{"compound": "kermesite (Sb₂OS₂)", "system": "Sb vacancy defect, crystallographic site 2i, (x, y, z) = (0.33, 0.85, 0.59)", "method": "HSE", "remark": "further charges may be stable", "ε(3−/1+) − E_v [eV]": 1.22, "E_c − ε(3−/1+) [eV]": 0.74}
{"compound": "BN", "space_group": "F4̄3m", "system": "vacancy–C complex (Vac_B–C_B)", "method": "HSE", "ε(0/1+) − E_v [eV]": 1.13, "E_c − ε(0/1+) [eV]": 4.66, "ε(1−/0) − E_v [eV]": 2.29, "E_c − ε(1−/0) [eV]": 3.50, "ε(2−/1−) − E_v [eV]": 3.00, "E_c − ε(2−/1−) [eV]": 2.79}